LiScCuAl in F-43m by DFT (r2SCAN) -> bulk modulus B_0 86 GPa
3R-Nb2CS2 by r²SCAN+D4 -> E_exf 20.08 meV/Å²
Hg2TeS in R3m by r²SCAN+rVV10 -> mean atomic volume 30.1 A^3/atom
ZnGaAsS in R3m by the study of doping limits (r²SCAN, against HSE06's band edges) -> p-type dopability limit above the valence band edge -0.33 eV, n-type pinning energy below the CBM 0.38 eV
Sc2GeS in R-3m by DFT (r2SCAN) -> bulk modulus B_0 85 GPa
Lu2RhAl4Si2 in I4/mmm by DFT (r2SCAN) -> mean atomic volume 17.9 A^3/atom
NaAgBi in P-6m2 by r²SCAN+rVV10 -> mean atomic volume 24.6 A^3/atom
Mg2IrGa3 (111) in Cmcm by DFT (r2SCAN) -> surface energy per unit area 0.85 J m-2